Calculated properties

pristine Mo(110), Mo atom (in C12H11Mo; bonded to H and 9 C, and to 3 Mo of the surface) of reacted Mo(C6H6)2 (split into C12H11Mo (on Mo) and H (on Mo)), adsorbate coverage of 0.89 per nm²
functional: PBEsol ΔSCF on r2SCAN+rVV10 geometries
remark: not checked against measurements; other products may be lower; less sure for a transition metal in a compound
Mo 3d5/2 binding energy shift relative to Mo bonded to 12 C in gas-phase Mo(C₆H₆)₂, with the work function of the adsorbate-free surface added: 0.12 eV

clean (101) facet of anatase TiO₂, reaction Hf(NMe2)4 → Hf(NMe2)3* + NMe2* (dissociative adsorption), A = 1.16 nm² per surface cell
functional: r2SCAN+rVV10
remark: this method missed its lab check on barriers; a higher saddle may lie on the way; a lower path may exist; crowded by its periodic images
activation energy from the adsorbed state: 0.74 eV
ΔE_TS with reactants at infinite separation as reference: -2.91 eV
reverse activation energy: 0.06 eV
overall barrier height, largest energy difference between any state and a later, higher one: 0.74 eV

gas-phase ion-pair formation e⁻ + GaMe2(OtBu) → GaMe(OtBu)⁺ + CH3⁻ + e⁻
functional: ωB97M-V//ωB97X-D3(BJ)
remark: not checked against measurements
thermochemical threshold E_th(0 K): 9.37 eV

gaseous Al(SH)2, name: bis(sulfanyl)aluminium
functional: ωB97M-V//ωB97X-D3(BJ)
remark: not checked against measurements
ionization energy without geometry relaxation: 7.90 eV
AIE: 7.04 eV
E(neutral) − E(anion) with both at the neutral equilibrium geometry: 1.60 eV
AEA: 2.07 eV
anion vertical electron detachment energy (VEDE): 2.39 eV

C2H4 adsorbed on Co/Si-terminated CoSi(100)
functional: rev-vdW-DF2
remark: this method missed its lab check on binding energies
harmonic free energy of adsorption at 10 Pa and 200 °C: -0.12 eV
harmonic free energy of adsorption at 10 Pa and 300 °C: 0.12 eV
harmonic free energy of adsorption at 10 Pa and 400 °C: 0.36 eV

the reaction CH2CHCH2* → CH2CCH2* + H* on Cu(111)
functional: optB88-vdW//rev-vdW-DF2
remark: not checked against measurements
reaction energy with each species adsorbed separately: 1.02 eV

HfCp(NMe2)3 adsorbed on a free monolayer of h-BN, coverage 0.74 × 10¹⁴ cm⁻², molecular state
functional: r2SCAN+rVV10
net Bader charge of the adsorbate: 0.00 e
adsorption-induced vacuum level shift: -0.04 eV

gas-phase reaction InMe3(CO) → InMe3 + CO
functional: PBE0-D3(BJ)
remark: this method missed its lab check
bond strength as the dissociation enthalpy at T = 298 K: 17.1 kJ mol⁻¹
entropy change of the reaction at 298 K and 1 bar: 124 J/(mol K)